First-principles data

compound & method & calculated E$_g$ [eV] & experiment \\
\hline
chalcopyrite copper aluminum diselenide & DD-RSH-CAM with spin-orbit coupling & 2.97 & band gap = 2.71 eV (chalcopyrite) \\